DFT results

formula  symmetry  system  theory  VBM depth below vacuum [eV]
Ba<sub>5</sub>SrO<sub>6</sub>  C2/m, No. 12  (131) slab  r²SCAN  3.19